According to r2SCAN, a Zn atom (bonded to 4 O; 3.83 Å from the defect) at an O vacancy (charge +2; the missing O was bonded to 4 Zn; nearest metals Zn at 1.9 Å, Zn at 2.0 Å, Zn at 2.1 Å, Zn at 2.5 Å and Zn at 2.9 Å) in a-In-Zn-O (cation ratio In:Zn = 1:5) (remark: such values missed their lab check; a learned potential made the glass) has a ⁶⁷Zn quadrupole coupling constant (C_Q) of -17.4 MHz and an asymmetry ηQ of the quadrupole coupling tensor of 0.51. At the PBE0-D3(BJ)/SMD//B3LYP-D4 level, splitting of Si(CH3)2F–OSiH3 (a cluster mimicking low-k organosilica) at the Si–O bond by HF and H3O⁺ acting together in water (3 additional explicit water molecules, 1 M preassociated etchant, direct pathway without adduct formation) (remark: this method missed its lab check) shows a Gibbs free energy of the reactant complex relative to the separated reactants at 25 °C of 27.7 kJ/mol, a ΔG(TS) vs. isolated reactants at 25 °C (Si–F formation, Si–O scission, 3 H transfers) of 92.4 kJ/mol and a product-complex free energy at 25 °C, referenced to the free reactants of 22.4 kJ/mol. At the HSE06 level, monoclinic ZrO2, space group P21/c, doped with indium (12.5% of cation sites) and containing 3.12% compensating oxygen vacancies (fully relaxed, single Zr28In4O62 SQS) (remark: not checked against measurements) shows a theoretical band-gap energy (counting any defect levels) of 5.14 eV. According to RPBE ΔSCF on r²SCAN+rVV10 geometries, a surface Al atom (bonded to 6 Ni and 4 Al, and to C of the adsorbate; 0.1 Å above the adsorbate-free surface's top heavy atom; one of 2 alike) beside intact adsorbed thiophene on pristine NiAl (110) facet (adsorbed at a surface density of 1.08 × 10¹⁴ per cm²) (remark: its lab check passed, but had no case like this) has an Al 2p3/2 BE shift from the substrate signal of 0.06 eV. According to LAK on r²SCAN geometries, an O atom (bonded to 3 In; 3.17 Å from the defect) at an O vacancy holding one H (charge +1; as H on metal; the missing O was bonded to 2 In and 1 Ga; nearest metals Ga at 1.8 Å, In at 2.2 Å, In at 3.0 Å, Ga at 3.7 Å and Ga at 3.7 Å) in InGaZnO4 in the amorphous phase (remark: such values missed their lab check; a learned potential made the glass; the sign means little, as η is near 1) has a nuclear quadrupole coupling constant C_Q of ¹⁷O of -3.82 MHz. According to r2SCAN, an O atom (neighbours Ga at 1.87 Å (which has 3 O), Ga at 1.90 Å (5 O), Ga at 1.96 Å (5 O); 3.82 Å from the defect) at an O vacancy holding one H (charge -1; as H on metal; the missing O was bonded to 1 In and 2 Ga; nearest metals Ga at 2.0 Å, In at 2.1 Å, Ga at 2.2 Å, Ga at 2.6 Å and Ga at 3.4 Å) in amorphous In-Ga-Zn oxide (In:Ga:Zn = 2:3:1) (remark: not checked against measurements; a learned potential made the glass; it may ionize in a larger cell; metals trap two of the electrons, and in HSE06 such forms are almost never as stable as charge +1; without the cell's charged background, about 0.2 eV higher per unit of positive charge; with the core hole its sign may differ) has an initial-state O 1s binding energy relative to the average for oxygen in the defect-free film of -0.48 eV and an O 1s binding energy shift in the initial-state approximation, relative to the same atom without the defect of 0.36 eV. According to LC-ωPBE-D3(BJ)/SMD//B3LYP-D4 with no outer waters, the aqueous conversion of [Al(OH)2(H2O)3]⁺ (trigonal bipyramidal, singlet) to [Al(OH)2(H2O)4]⁺ (octahedral, singlet) (mass-balanced with liquid-phase water) (remark: not checked against measurements) has a standard free energy change ΔG° at 25 °C of 6.1 kJ/mol. At the r2SCAN level, an O atom (bonded to 1 In, 1 Ga and 1 Zn; 3.26 Å from the defect) at an O vacancy holding one H (charge +1; as H on metal; the missing O was bonded to 2 Ga and 1 Zn; nearest metals Ga at 1.8 Å, Ga at 2.1 Å, Ga at 3.2 Å, Zn at 3.4 Å and Zn at 3.4 Å) in amorphous In-Ga-Zn-O (In:Ga:Zn = 1:1:2) (remark: not checked against measurements; a learned potential made the glass; includes a lasting rearrangement of the glass; without the cell's charged background, about 0.2 eV higher per unit of positive charge; with the core hole its sign may differ) shows an initial-state O 1s binding energy relative to the average for oxygen in the defect-free film of -0.41 eV and an O 1s binding energy shift in the initial-state approximation, relative to the same atom without the defect of 0.03 eV. According to binary-encounter-Bethe (BEB) theory on Hartree-Fock orbitals with an ωB97M-V threshold, gaseous AlS (name: aluminium monosulfide) (remark: not checked against measurements) has a total electron ionization cross section at 10 eV of 0.378 Å², a total electron ionization cross section at 12 eV of 1.56 Å², a total electron ionization cross section at 15 eV of 3.31 Å², a total electron ionization cross section at 20 eV of 5.40 Å², a total electron ionization cross section at 30 eV of 7.45 Å² and a total electron ionization cross section at 50 eV of 8.30 Å². According to LDA, P42/nmc HfO2 containing 3.12 cation% La, 3.12 cation% Al and compensating vacancies on 1.56% of O sites (fully relaxed, single Hf30LaAlO63 SQS) (remark: not checked against measurements; the tetragonal cell is distorted, and is tetragonal only on average) has an average high-frequency dielectric constant ε∞ of 5.14. According to r²SCAN ΔSCF on r²SCAN+rVV10 geometries, a Si atom (in C3H7ClSi; bonded to C and Cl, and to O of the surface) of the adsorbed product of the step O-Si(nPr)Cl2* + H → O-Si(nPr)Cl* + HCl (earlier: Si(nPr)Cl3 binds at O-H and loses Cl as HCl) on (101) surface of α-cristobalite SiO2 with a single-silanol density of 4.9 nm⁻² (adsorbed at a surface density of 0.61 × 10¹⁴ per cm²) (remark: not checked against measurements; the product may have lower forms) has a core-level Si 2p3/2 binding-energy shift (relative to Si bonded to C and 3 Cl in gaseous Si(nPr)Cl3) of -1.20 eV, an initial-state part of the Si 2p3/2 shift (relative to Si bonded to C and 3 Cl in gaseous Si(nPr)Cl3) of -0.74 eV and a final-state (screening) part of the Si 2p3/2 shift (relative to Si bonded to C and 3 Cl in gaseous Si(nPr)Cl3) of -0.46 eV. At the r2SCAN level, D019 Al3Y(0001) with a flat, clean surface (137 Å² surface cell) shows a surface interlayer relaxation Δd12/d0 (negative for contraction) of -0.4 %.